Computed values

We ran HSE06 (partly with r²SCAN force constants) + T-matrix and Boltzmann transport on interstitial Zn in beta-Si3N4 (P63/m) (neutral, 1e20 defects/cm³, averaged over directions) (remark: the same calculation in r2SCAN missed its lab check; this method makes the pure crystal's conductivity far too high; rough, as an atom is too loosely held to be harmonic) and found that its 300 K thermal resistivity rise due to defects is 3.7 m K/kW.